r2SCAN+rVV10 gives a (001)-oriented surface of PtNiSi in P4/nmm (slab thickness = 12.0 Å) a work function φ of 4.88 eV.
r2SCAN predicts that Zr₅MoRh₄ in P4/mmm has an atomic volume of 17.8 A^3/atom.
r2SCAN gives a N-for-S substitution in Sc₂S in P6₃mc (sublattice concentration 1/8) a unit-cell parameter a of 3.531 Å, a unit-cell parameter c of 11.23 Å, a mean distance between the dopant and its 6 nearest neighbours of 2.264 Å and an atomic volume change ΔΩ/Ω0 of -2.345 %.
PET-OMat-S (machine-learned potential) predicts that neutral antisite Cu on the Ni sublattice (site 3 of 3) in Y₂Ni₄CuP₃ in P4̄m2 (40-atom supercell, elemental reference states) has an E_form of 0.74 eV.